Calculated properties

When MgF₂ (101) (P4₂/mnm) with a Ba₂ZnN₂ (110) (I4/mmm) overlayer, fit 2 is calculated with r2SCAN+rVV10, the work of separation per unit area is 0.515 J/m², the closest atomic contact across the interface is 2.11 angstrom and the interface dipole Δ is -0.994 eV.

We ran r2SCAN on the La₃Ga₂Al₉(011) surface (Immm) and found that its γ_surf is 1.04 J/m².

We ran r2SCAN+rVV10 with HSE06 band edges on RbBr (110) (Fm3̄m) covered by BeO (112̄0) (P6₃mc) and found that its VBM of BeO relative to RbBr is -1.45 eV and its CBM of BeO relative to RbBr is 2.78 eV.

When AgScO₂ (011̄2) (R3̄m) covered by HfPdSn (100) (F4̄3m) is calculated with r2SCAN+rVV10 with HSE06 band edges, the VBM of HfPdSn relative to AgScO₂ is 2.39 eV and the CBM of HfPdSn relative to AgScO₂ is -0.556 eV.

We ran r2SCAN+rVV10 on bilayer AuBr (remark: this method failed a lab check: normal stiffness) and found that its out-of-plane interlayer stiffness is 37.3 GPa/nm.

We ran r2SCAN+rVV10 with HSE06 band edges on an Ag (110) (Fm3̄m) contact on Ag₂BaSnS₄ (100) (I222) (remark: this method failed a lab check: a barrier's change between two metals on one substrate) and found that its n-type SBH is 1.10 eV and its p-type SBH is 0.217 eV.

We ran r2SCAN+rVV10 on AlP (110) (F4̄3m) with a CdTe (110) (F4̄3m) overlayer and found that its work of separation per unit area is 0.579 J/m², its closest atomic contact across the interface is 2.48 angstrom and its interface dipole Δ is -0.502 eV.

We ran r2SCAN+rVV10 on Hf₅Te₄ (110) (I4/m) with a TiSi (110) (Pnma) overlayer and found that its work of separation per unit area is 1.30 J/m², its closest atomic contact across the interface is 2.62 angstrom and its Φ(TiSi) − Φ(Hf₅Te₄) is 0.628 eV.

We ran r2SCAN+rVV10 on CdTe (100) (F4̄3m) with a V₃S (110) (I4̄2m) overlayer, fit 2 and found that its closest atomic contact across the interface is 2.67 angstrom and its interface dipole Δ is -0.0257 eV.

When Sr₂B₂O₅ (001) (P2₁/c) with an Ag (111) (Fm3̄m) overlayer is calculated with r2SCAN+rVV10, the closest atomic contact across the interface is 2.42 angstrom and the interface dipole Δ is 1.69 eV.

We ran r2SCAN+rVV10 with HSE06 band edges on the V (110)–1L-ZrS₂ interface (remark: the sheet didn't stay whole; this method failed a lab check: a barrier's change between two contacts, against spectra) and found that its n-type SBH is 0.664 eV and its p-type SBH is 1.32 eV.

We ran r2SCAN+rVV10 on Bi(0001) on KTaO3(110) (cubic perovskite structure) and found that its vertical distance across the interface is 2.56 angstrom.

We ran r2SCAN+rVV10 on BaHBr (001) (P4/nmm) with a TiN (100) (Fm3̄m) overlayer and found that its closest atomic contact across the interface is 3.14 angstrom and its interface dipole Δ is -0.136 eV.

We ran r2SCAN+rVV10 on the ilmenite-structured ZnTiO₃ (0001)–Ni (111) interface and found that its vertical distance across the interface is 2.00 angstrom.

When the Ti (101̄0)–1L-GeSe interface is calculated with r2SCAN+rVV10 with HSE06 band edges (remark: the sheet didn't stay whole; this method failed a lab check: a barrier's change between two contacts, against spectra), the n-type SBH is 0.898 eV and the p-type SBH is 0.972 eV.

We ran r2SCAN+rVV10 on Fm-3m Al(110) on Fddd Sc2Te3(001) and found that its closest atomic contact across the interface is 2.73 angstrom and its interface dipole Δ is -0.559 eV.

We ran r2SCAN+rVV10 on Cu(001) on NbN(110) (rock salt structure) and found that its vertical distance across the interface is 1.98 angstrom.

We ran r2SCAN+rVV10 on MoSe₂ (0001) (P6₃/mmc) with a TiAlN₂ (001) (P4/mmm) [rock salt (100)] overlayer (remark: this method failed a lab check: work of separation) and found that its work of separation per unit area is 1.16 J/m².

We ran r2SCAN+rVV10 on Fm-3m PrH2(111) on Fm-3m K2Te(111) (remark: this method failed a lab check: work of separation) and found that its work of separation per unit area is 0.246 J/m².

We ran r2SCAN+rVV10 on LuS (100) (Fm3̄m) with a Cs (100) (Im3̄m) overlayer and found that its work of separation per unit area is 0.277 J/m², its closest atomic contact across the interface is 3.65 angstrom and its Φ(Cs) − Φ(LuS) is -0.325 eV.

When HfTaC₂ (R3̄m) is calculated with r2SCAN, the E_form is -0.93 eV atom⁻¹.

We ran r2SCAN+rVV10 with HSE06 band edges on Y₂SiO₅ (201̄) (C2/c) covered by CuBS₂ (110) (I4̄2d) and found that its VBM of CuBS₂ relative to Y₂SiO₅ is 2.36 eV and its CBM of CuBS₂ relative to Y₂SiO₅ is -1.47 eV.

When Fm-3m SrO(100) on I-4 Cu2ZnSnS4(001), fit 2 is calculated with r2SCAN+rVV10 with HSE06 band edges, the VBM of SrO relative to Cu₂ZnSnS₄ is -1.86 eV and the CBM of SrO relative to Cu₂ZnSnS₄ is 1.59 eV.

We ran r2SCAN+rVV10 with HSE06 band edges on Ba₃TiS₅ (001) (I4/mcm) covered by GaSb (100) (F4̄3m) and found that its VBM of GaSb relative to Ba₃TiS₅ is 1.00 eV and its CBM of GaSb relative to Ba₃TiS₅ is -0.587 eV.